Task: estimate the hybrid DFT (HSE06) result for Cd incorporated on the Pb sublattice (Cd_{Pb}) in ZrPbO3 (Pbam) (4h site, CN = 8 (O), d_avg = 2.73 Å).
Answer: nearest-neighbour Cd–O distance, charge state +2 2.26 angstrom, off-center distance of the Cd dopant, charge state +2 0.24 angstrom, nearest-neighbour Cd–O distance, charge state 0 2.27 angstrom, off-center distance of the Cd dopant, charge state 0 0.27 angstrom, nearest-neighbour Cd–O distance, charge state -2 2.81 angstrom and off-center distance of the Cd dopant, charge state -2 0.45 angstrom

Task: estimate the hybrid DFT (HSE06) result for Cd incorporated on the Zr sublattice (Cd_{Zr}) in ferroelectric orthorhombic ZrO2 (remark: this charge state isn't settled).
Answer: nearest-neighbour Cd–O distance, charge state +2 2.16 angstrom and off-center distance of the Cd dopant, charge state +2 0.12 angstrom